DFT results

crystal; symmetry; case; functional; remark; result; experimental value
HfZr2TaS8; -; sheet; DFT (PBEsol); -; "unit-cell edge length a 6.126 angstrom; cell length b 7.071 angstrom; vertical height h between the lowest and highest atoms 2.997 angstrom"; -
Re3As2S3; P-62m; neutral As-on-Re antisite, 24-atom cell, from the pure elements; PET-OMAD-S (machine-learned potential); -; formation energy 0.09 eV; -
orthorhombic NiSnO2Cl2; No. 25; -; DFT-LDA; -; formation enthalpy -1.14 eV per atom; -
trigonal ordered Cd0.5Zn0.5O(11-20) slab; No. 156; film 3.4 angstroms in thickness; DFT (PBE); -; ionization potential (IP) 5.87 eV; -
cubic MgCuF3; No. 221; -; PET-MAD-S 1.6 (machine-learned potential); -; mean atomic volume 11.3 Å³ per atom; -
A15 V3Si; Pm-3n; neutral Si-on-V antisite, 32-atom cell, Si-rich; DFT (PBE); -; formation energy -0.71 eV; -
monoclinic Hg2TeO4; No. 13; -; rev-vdW-DF2; doubtful: the gap is so narrow that the bands may be inverted; CBM effective mass 0.20 m_0; -
orthorhombic PtNiSi2; No. 31; Co_Ni center, substitution level 1/8; DFT-LDA; -; substitution energy -0.31 eV; -
ZrNbCN; R3m; -; DFT (PBEsol); -; electronic DOS in a window of about ±0.4 eV centered on the Fermi energy 0.321 states/eV per atom; -
cubic Na3AgI4; No. 215; -; DFT (PBE); -; CBM effective mass 0.33 m_0; -
orthorhombic InSe (indium(II) selenide); No. 58; (001)-oriented surface, film 6.2 angstroms in thickness; DFT (PBEsol); -; surface energy γ 0.55 J m⁻²; -
FeB-type hafnium monosilicide; -; -; AM05; -; electronic DOS in a window of about ±0.2 eV centered on the Fermi energy 0.226 states/eV per atom; -
TiNb7N8; Pmm2; Ta substituting for Nb (site 5 of 5), 7.14% Ta; r2SCAN meta-GGA; -; "unit-cell edge length a 2.964 angstrom; cell length b 11.05 angstrom; unit-cell edge length c 5.138 angstrom; average nearest-neighbor distance at the 6-coordinate dopant site 2.195 angstrom; volumetric strain based on volume per atom -0.007 %"; -
hexagonal GdCo5; No. 191; -; PBEsol+U; not the ground state; "electronic DOS in a window of about ±0.4 eV centered on the Fermi energy 1.493 states/eV per atom; near-E_F spin polarization -64.55 %; maximum site-projected spin moment 6.768 μB"; -
rock-salt chromium(II) telluride; -; -; DFT (PBE); -; net magnetic moment μ 2.00 μB/atom; CrTe (P63/mmc): saturation moment per atom 1.25 μB
BeO; P42/mnm; neutral Be vacancy, 32-atom cell; DFT (PBEsol); -; "total magnetic moment per cell 2 μB; maximum site-projected spin moment 0.296 μB"; -
rhombohedral lanthanum aluminium oxide(11-20) slab; No. 167; film 8.0 angstroms in thickness; PBE+D3; -; ionization potential (IP) 6.13 eV; -
Sn3SeTe2; P-3m1; (10-10) surface, 7.6 Å film; DFT (PBEsol); -; EA 4.43 eV; -
YScAl4N6; Cm; -; r2SCAN meta-GGA; -; mean atomic volume 12.0 Å³ per atom; -
In4AsP3; P-43m; neutral As vacancy, 32-atom cell, from the pure elements; PET-OMat-S+D3(BJ) (machine-learned potential); -; formation energy 2.13 eV; -
rhombohedral GaAl4PAs4(11-20) slab; No. 160; film 6.0 angstroms in thickness; PBEsol+D3(BJ)-ATM; -; surface energy γ 1.10 J m⁻²; -
Pt2GeSi; P21/m; Zn substituting for Pt (site 2 of 2), 12.5% Zn; DFT (PBEsol); -; electronic DOS in a window of about ±0.4 eV centered on the Fermi energy 0.304 states/eV per atom; -
willemite-II trisilicon tetranitride; No. 220; S_N center, substitution level 1/16; DFT (PBE); doubtful; substitution energy 4.86 eV; -
tetragonal RbFe2Bi2(101) slab; No. 139; film 3.5 angstroms in thickness; DFT (PBE); doubtful: it includes the strain energy of another functional's geometry; surface energy γ 0.59 J m⁻²; -
trigonal Ti2CrCN2; No. 164; O_C center, substitution level 1/4; DFT (PBEsol); -; "unit-cell edge length a 2.992 angstrom; unit-cell edge length c 7.085 angstrom; average nearest-neighbor distance at the 6-coordinate dopant site 2.177 angstrom; volumetric strain based on volume per atom -0.564 %"; -
HfZrCl8; P2; -; r2SCAN+rVV10; -; calculated bandgap 4.00 eV; -
trigonal Ti4Al2CN(10-10) slab; No. 164; film 10.4 angstroms in thickness; DFT (PBEsol); -; electronic DOS in a window of about ±0.2 eV centered on the Fermi energy 0.712 states/eV per atom; -
zinc-blende InP; F-43m; neutral P-on-In antisite, 32-atom cell, In-rich; AM05; doubtful: it includes the strain energy of another functional's geometry; formation energy 2.74 eV; -
trigonal ordered W0.5Mo0.5Al5; No. 149; neutral V_Al center (site 3 of 5), supercell of 36 atoms; r2SCAN meta-GGA; doubtful: the average over energy may be far from the value at the Fermi level itself, and can even change the other way; electronic DOS in a window of about ±0.4 eV centered on the Fermi energy 0.251 states/eV per atom; -
fluorite-type platinum dialuminide; -; Si_Al center, substitution level 1/16; DFT (PBE); doubtful: it includes the strain energy of another functional's geometry; substitution energy 0.44 eV; -
TiW; Cmmm; (100) surface, 7.8 Å film; DFT (PBEsol); -; surface energy γ 2.86 J m⁻²; -
orthorhombic RuTiO4; No. 65; -; DFT (PBE); -; calculated bandgap 0.00 eV; -